Simulation summary

crystal	system	theory	remark	result
RuCp(CO) adsorbed on Ru(10-15)	-	optB88-vdW//rev-vdW-DF2	the same calculation in rev-vdW-DF2 missed its lab check	formation energy relative to Ru(s), CH4(g), H2O(g) and H2(g) 4.20 eV
CH3C(C)CH3(ads) on Mo(110)	-	RPBE//rev-vdW-DF2	the same calculation in rev-vdW-DF2 missed its lab check	energy of formation from CH4(g) and H2(g) 3.58 eV
one added water molecule (whole or as two hydroxyls) in amorphous InGaZnO4 (cooled at 270 K/ps)	at a site beside a void where it rests at charge 0 as two hydroxyls, with O bonded to Ga at 1.91 Å, In at 2.22 Å, Zn at 2.35 Å, and O bonded to Zn at 2.00 Å, Zn at 2.06 Å, In at 2.25 Å, Fermi level at the conduction band minimum, against water vapour	HSE06 (relaxed in HSE06)	a learned potential made the glass; not checked against measurements, and a related check on crystals missed; without dispersion; one site in one model; includes a lasting rearrangement of the glass	formation energy of the defect in the 0 charge state -1.36 eV
CH2CCHCC adsorbed on Al/Rh-terminated RhAl(110)	-	r2SCAN+rVV10//rev-vdW-DF2	the same calculation in rev-vdW-DF2 missed its lab check	energy of formation from CH4(g) and H2(g) 7.79 eV
atomic oxygen adsorbed on iridium (111) with oxygen preadsorbed at 7.4 atoms/nm²	simulation cell of 1.61 nm² in the surface plane	rev-vdW-DF2	this method missed its lab check on clean surfaces	energy of formation from H2O(g) and H2(g) 1.14 eV
BH on F-precovered Rh(111) (13.9 F/nm²)	simulation cell of 1.01 nm² in the surface plane	r2SCAN+rVV10//rev-vdW-DF2	the same calculation in rev-vdW-DF2 missed its lab check on clean surfaces; an adsorbed state may be short-lived; the slab's lower magnetic state isn't used	energy of formation from BH3(g) and H2(g) -1.03 eV; adsorption energy difference from the bare surface (positive if weaker) 1.07 eV
SiF on Ni/Si-terminated NiSi(111)	-	RPBE//rev-vdW-DF2	the same calculation in rev-vdW-DF2 missed its lab check	ΔE_f (vs. HF(g), SiH4(g), H2(g)) -1.66 eV
a-InGaZnO (In:Ga:Zn = 1:3:2) with one O atom replaced by F	O site, d(Ga–O) = 1.85, 1.87, 1.89 Å in the defect-free cell, E_F = E_CBM, chemical potentials from ½F2 and ½O2	r2SCAN	a learned potential made the glass; not checked against measurements; one site in one model	formation energy of the defect in the +1 charge state 0.83 eV
CH3N(CH2)CH3 adsorbed on Ni(111)	-	RPBE//rev-vdW-DF2	the same calculation in rev-vdW-DF2 missed its lab check	ΔE_f (vs. CH4(g), NH3(g), H2(g)) 3.81 eV
F interstitial in amorphous In-Ga-Zn-O (In:Ga:Zn = 1:4:1)	site where it relaxes to a fluoride ion in the -1 charge state, F coordinated to two Zn (2.06, 2.14 Å) and one In (2.20 Å), Fermi level at the CBM, referenced to ½F2	DD-PBE0	a learned potential made the glass; not checked against measurements; one site in one model	formation energy of the defect in the -1 charge state -3.80 eV
H interstitial close to the Si(001)/Si3N4 interface	4.3 Å into the amorphous Si3N4 from interface 2, bonded to 1 N at charge +1, bonded to 1 Si at charge -1, Fermi level at the VBM of Si, against H2 molecules	HSE06	one site in one model; not checked against measurements	formation energy, charge state +1 -0.49 eV; formation energy, charge state 0 2.28 eV; formation energy, charge state -1 1.60 eV
surface-bound Ti(CH3NCH2) on aluminum-terminated Al3Ti(110)	-	optB88-vdW//rev-vdW-DF2	the same calculation in rev-vdW-DF2 missed its lab check	formation energy relative to Ti(s), CH4(g), NH3(g) and H2(g) 1.28 eV